[r²SCAN+rVV10] polar orthorhombic (Pca21) ZrO2 with Ge on 6.25% of the cation sites, clamped to the polar phase's (111) plane at 0% biaxial strain, in its own lowest orientation, one quasi-random Zr30Ge2O64 cell: mean Bader charge of Ge = 2.52 e, mean Bader charge of Zr = 2.69 e, mean Bader charge of O = -1.34 e